Calculated properties

| formula | space group | method | remark | magnetic moment [μB per atom] |
|---|---|---|---|---|
| Mn3Pt12In | P4/mmm | r²SCAN | - | 0.87 |
| Pd8Pt7NbF48 | R-3 | r²SCAN0 | the magnetic order is undecided | 0.23 |
| monoclinic AsCsSe2 | P21/c | r²SCAN | - | 0.00 |
| cubic Ag32RhY31 | Im-3m | DFT-LDA | - | 0.00 |
| CrTe16Se7O56 | Cm | HSE06+D3 | - | 0.00 |
| rhombohedral Ba3O9Sc4 | R-3 | r²SCAN | - | 0.00 |
| tetragonal CoFe4 | I4/mmm | r²SCAN | - | 2.48 |
| monoclinic In2STe2 | Cc | r²SCAN+rVV10 | - | 0.00 |